Calculated properties

## intermetallic Sc₃Ru₂Cd in P4/mmm
r2SCAN meta-GGA results
resistivity × MFP, worst axis: 11.0 ×10⁻¹⁶ Ω m²

## AsC₂Ti₄ in Cmcm
r2SCAN meta-GGA results
nearest-neighbour Ti–C distance: 2.10 Å
nearest-neighbour Ti–As distance: 2.51 Å

## intermetallic SrPdGa₄ in Pmma
r2SCAN meta-GGA results
Bader volume averaged over Sr sites: 19.6 Å3
Bader volume averaged over Pd sites: 20.5 Å3
Bader volume averaged over Ga sites: 20.2 Å3

## ordered NaGe₀.₅Si₀.₅S₂ in Pmn2₁
r2SCAN meta-GGA results
distance to the convex hull: 64 meV per atom
atomization energy per atom: 3.73 eV atom⁻¹
calculated density: 2.40 g/cm³

## C₁₀H₆AgNO₂ in P1̄
r2SCAN+rVV10 results
electron effective mass: 4.00 m_e

## SrAg4Au2 in Cmmm
r2SCAN meta-GGA results
L*: 88
CIE 1976 a* coordinate: -3
CIELAB b* (+ yellow, − blue): 7
C* (CIELAB color): 7

## C₁₀H₈O₄ in P1̄
r2SCAN+rVV10 results
calculated minimum direct band gap: 2.52 eV

## intermetallic Sr₄ZnGa₃ in Imm2
r2SCAN meta-GGA results
enthalpy of formation: -0.4 eV atom⁻¹